Simulation summary

Calculations on Mg:ZrO₂ in the antipolar Pbca phase, 3.12 cation% Mg, with compensating V_O on 1.56% of O sites (-1% biaxial strain relative to the polar phase's (111) plane, lowest-energy orientation for this phase, one Zr₃₁MgO₆₃ SQS cell) with r²SCAN (remark: not checked against measurements) yield a ΔE vs. polar Pca21 film of -10.2 meV per formula unit.
Calculations on tetragonal (P42/nmc) Hf0.5Zr0.5O2 with La on 6.25% of the cation sites and compensating vacancies on 1.56% of the O sites (clamped to the polar phase's (111) plane at 0% biaxial strain, in its own lowest orientation, one quasi-random Hf15Zr15La2O63 cell) with GGA-PBEsol (remark: the same calculation in r2SCAN+rVV10 missed its lab check; the tetragonal cell is distorted, and is tetragonal only on average) yield a ΔE vs. polar Pca21 film of 15.3 meV per formula unit.
Calculations on non-polar orthorhombic (Pbcn) HfO2 with uncompensated vacancies on 3.12% of the O sites (pseudomorphic to the polar phase's (001) plane biaxially strained by 0%, adopting its own minimum-energy orientation, Hf₃₂O₆₂ cell) with r2SCAN+rVV10 (remark: not checked against measurements) yield a ΔE vs. polar Pca21 film of 110.0 meV per formula unit.
With HSE06 on r2SCAN+rVV10 geometries, we obtain for Gd:ZrO₂ in the antipolar Pbca phase, 6.25 cation% Gd, with compensating V_O on 1.56% of O sites (0% biaxial strain relative to the polar phase's (001) plane, lowest-energy orientation for this phase, one Zr₃₀Gd₂O₆₃ SQS cell) (remark: not checked against measurements) a ΔE vs. polar Pca21 film of 1.2 meV per formula unit.
With GGA-PBEsol, we obtain for Y:Hf₀.₅Zr₀.₅O₂ in the antipolar Pbca phase, 6.25 cation% Y, with compensating V_O on 1.56% of O sites (+3% biaxial strain relative to the polar phase's (111) plane, lowest-energy orientation for this phase, one Hf₁₅Zr₁₅Y₂O₆₃ SQS cell) (remark: not checked against measurements) a ΔE vs. polar Pca21 film of -2.1 meV per formula unit.
Calculations on antipolar orthorhombic (Pbca) ZrO2 (clamped to the polar phase's (001) plane at -1% biaxial strain, in its own lowest orientation) with LDA (remark: not checked against measurements) yield a ΔE vs. polar Pca21 film of -17.8 meV per formula unit.
Calculations on the antipolar o-phase of HfO₂ with space group P 2_1/b 2_1/c 2_1/a (Pbca) (lattice-matched to the polar phase's (001) plane under +2% biaxial strain, in its own preferred orientation by energy) with LDA (remark: not checked against measurements) yield a ΔE vs. polar Pca21 film of -27.8 meV per formula unit.
With r2SCAN+rVV10, we obtain for vacancy-compensated Ba-doped ZrO₂ (monoclinic, P21/c) with 3.12% Ba on cation sites and 1.56% vacancies on O sites (+1% biaxial strain relative to the polar phase's (001) plane, lowest-energy orientation for this phase, one Zr₃₁BaO₆₃ SQS cell) (remark: not checked against measurements) a ΔE vs. polar Pca21 film of -20.7 meV per formula unit.
Calculations on monoclinic (P21/c) ZrO2 with Sc on 6.25% of the cation sites and compensating vacancies on 1.56% of the O sites (clamped to the polar phase's (111) plane at +1% biaxial strain, in its own lowest orientation, one quasi-random Zr30Sc2O63 cell) with r²SCAN (remark: not checked against measurements) yield a ΔE vs. polar Pca21 film of 23.3 meV per formula unit.
Calculations on monoclinic P21/c HfO₂ doped with 6.25% Ce on the cation sites (+2% biaxial strain relative to the polar phase's (111) plane, lowest-energy orientation for this phase, one Hf₃₀Ce₂O₆₄ SQS cell) with HSE06 on r2SCAN+rVV10 geometries (remark: not checked against measurements) yield a ΔE vs. polar Pca21 film of 3.6 meV per formula unit.
Calculations on antipolar orthorhombic (Pbca) HfO2 with Ti on 6.25% of the cation sites (clamped to the polar phase's (001) plane at -2% biaxial strain, in its own lowest orientation, one quasi-random Hf30Ti2O64 cell) with HSE06 on r2SCAN+rVV10 geometries (remark: not checked against measurements) yield a ΔE vs. polar Pca21 film of -49.1 meV per formula unit.
Calculations on Mg:HfO₂ in the antipolar Pbca phase, 3.12 cation% Mg, with compensating V_O on 1.56% of O sites (+3% biaxial strain relative to the polar phase's (001) plane, lowest-energy orientation for this phase, one Hf₃₁MgO₆₃ SQS cell) with GGA-PBEsol (remark: not checked against measurements) yield a ΔE vs. polar Pca21 film of -28.6 meV per formula unit.